At the r2SCAN+rVV10 level, Na2Sr3CaZn5Si5 (R3m) shows a theoretical density of 3.80 g/cm³, an E_coh of 3.08 eV/atom and a density of states at the Fermi energy of 0.182 per eV per atom.

At the r²SCAN level, Tl₂Ni₂O₇ (Fd-3m) shows a theoretical density of 9.04 g/cm³, an energy above the convex hull of competing phases of -12 meV per atom and an E_coh of 3.89 eV/atom.